Computed values

Formula & Space group & Case & Method & Remark & Ionization energy [eV] \\
\hline
K₃Ag₃Bi₂ & R3̄m & (0001) surface plane & DFT-r2SCAN & - & 3.15 \\
CaB3N & P21/c & (11-1) surface & DFT-r2SCAN & - & 3.58 \\
Bi₂Ge₂S₅ & Pnma & (100) surface plane & DFT-r2SCAN & - & 5.43 \\
monoclinic HfO2 & P21/c & (11-1) surface & DFT-r2SCAN & - & 6.83 \\
Nb6I13F & Cc & (010) surface & r²SCAN+rVV10 & - & 5.28 \\
Mg₂RuO₄ & P4₁22 & (001) surface plane & DFT-r2SCAN & - & 4.06 \\
HgCdF4 & P4/mmm & (101) surface & r²SCAN+rVV10 & - & 8.17 \\
KSr2Ti2TaN6 & P4/nmm & (001) surface & DFT-r2SCAN & - & 2.69 \\
YAl₃N₄ & Cm & (010) surface plane & r²SCAN+rVV10 & - & 4.24 \\
LaYTiO₅ & P2₁/m & (001) surface plane & DFT-r2SCAN & - & 6.09 \\
Nd₁₄O₂₀Se & P3̄ & (123̄1) surface plane & r²SCAN+U & 4f levels left out & 5.18 \\
LiSn4Se8 & R-3m & (0001) surface & DFT-r2SCAN & - & 5.67 \\
HgBe₂Te₃ & Imm2 & (100) surface plane & r²SCAN+rVV10 & - & 5.44 \\
Rb₂LaTi₂O₆F & I4/mmm & (001) surface plane & DFT-r2SCAN & - & 3.43 \\
Nowotny–Juza LiMgAs & - & (110) surface plane & DFT-r2SCAN & - & 4.74 \\
BaCu₂Te₂ & Pnma & (210) surface plane & r²SCAN+rVV10 & - & 4.12 \\